DFT results

Zn3AsI3 (Pm, #6); PBEsol+U; mh* (harmonic average over directions) 0.309 m_0
InGa5AlP7 (R3m, #160); DFT-r2SCAN; mh* (harmonic average over directions) 0.350 m_0
ScAgO2 (P63/mmc, #194), under biaxial strain of +0.5% in the (0001) plane; DFT-PBEsol; mh* (harmonic average over directions) 1.578 m_0; E_strain 0.371 meV per atom; avg. in-plane stress (+ = tension) 1.158 GPa
CdGaSbSe (R3m, #160); DFT-r2SCAN; mh* (harmonic average over directions) 0.100 m_0
Na2SnCl4F2 (C2/m, #12); DFT-HSE06 (remark: doubtful); mh* (harmonic average over directions) 2.216 m_0
K2ThI6 (P-31m, #162); r2SCAN+D3(BJ); mh* (harmonic average over directions) 1.139 m_0
BeMn2O3 (Imm2); DFT-HSE06 (remark: not the ground state); mh* (harmonic average over directions) 1.004 m_0; largest single-site spin moment (m_max) 4.258 Bohr magnetons
ordered AgI0.75Br0.25 (I-42m, #121); GFN1-xTB (tight binding); mh* (harmonic average over directions) 0.746 m_0; Hill shear modulus 8.37 GPa; Young's modulus E in the Hill approximation 23.49 GPa; C11 47.56 GPa; C12 36.94 GPa
BaCa2Bi2 (P-3m1); WC; mh* (harmonic average over directions) 0.317 m_0
Ga4AlInAs2Sb4 (C2, #5); DFT-HSE06; mh* (harmonic average over directions) 0.100 m_0; ΔE_mix vs. Imm2 Ga2AlAsSb2 and Imm2 Ga2InAsSb2 -0.319 meV per atom
Cs2RbInF6 (R-3, #148); DFT (LDA) (remark: doubtful); mh* (harmonic average over directions) 2.227 m_0
ordered SrS0.8Te0.2 (I4/m, #87); BEEF-vdW; mh* (harmonic average over directions) 0.560 m_0
TlSbF6 (R-3, #148); DFT-PBEsol; mh* (harmonic average over directions) 3.072 m_0; Hill shear modulus 6.80 GPa; Young's modulus E in the Hill approximation 17.60 GPa; C11 25.14 GPa; C12 9.50 GPa; C13 7.78 GPa
CsVOBr2Cl2 (C2, #5); r2SCAN+D3(BJ)-ATM (remark: doubtful); mh* (harmonic average over directions) 2.607 m_0
BaBi2B2O7 (R32, #155); AM05; mh* (harmonic average over directions) 1.385 m_0
NaAlSe2 (I-42d, #122); TASK; mh* (harmonic average over directions) 0.805 m_0
Ca3La3As2PS3 (Cm, #8); TASK; mh* (harmonic average over directions) 0.766 m_0
LiGaSe2 (I-42d, #122); N12; mh* (harmonic average over directions) 0.469 m_0; Hill shear modulus 18.86 GPa; Young's modulus E in the Hill approximation 48.73 GPa; C11 56.14 GPa; C12 25.02 GPa; C13 33.75 GPa
MgHgZn2S4 (I-42m, #121); DFT-PBEsol; mh* (harmonic average over directions) 0.390 m_0; Hill shear modulus 23.87 GPa; Young's modulus E in the Hill approximation 64.09 GPa; C11 84.12 GPa; C12 57.47 GPa
In2GaAlS4 (I-4, #82); DFT-r2SCAN; mh* (harmonic average over directions) 0.547 m_0
MgCd2Zn3Se6 (P3m1, #156); DFT-r2SCAN; mh* (harmonic average over directions) 0.403 m_0
CaTa2O6 (P4/mmm); WC (remark: doubtful); mh* (harmonic average over directions) 1.470 m_0
AuIrS2 (R-3m); DFT (LDA); mh* (harmonic average over directions) 0.604 m_0
ordered Sr0.8Ca0.2S (I4/mmm, #139); WC; mh* (harmonic average over directions) 0.484 m_0
K5CuO4 (C2/m, #12); DFT-PBEsol (remark: doubtful); mh* (harmonic average over directions) 3.524 m_0
SrGeN2 (I-42d, #122); DFT-PBEsol; mh* (harmonic average over directions) 0.866 m_0; Hill shear modulus 58.43 GPa; Young's modulus E in the Hill approximation 150.2 GPa; C11 271.3 GPa; C12 74.55 GPa
CdPSeTe2 (C2/m, #12); TASK; mh* (harmonic average over directions) 0.640 m_0
BaTiN2 (I-42d); DFT-r2SCAN; mh* (harmonic average over directions) 0.693 m_0
HgZn3SeTe3 (R3m, #160); DFT-r2SCAN (remark: doubtful: the gap is so narrow that the bands may be inverted); mh* (harmonic average over directions) 0.144 m_0
Ca2GeO4 (Pbam); vdW-DF3-opt1; mh* (harmonic average over directions) 1.909 m_0
MgHgSn2P4 (I-4, #82); LMBJ; mh* (harmonic average over directions) 0.320 m_0
CsBrF2 (Pnnm, #58); DFT-r2SCAN; mh* (harmonic average over directions) 3.096 m_0; highest Γ-point phonon frequency of the simulation cell 449.1 cm-1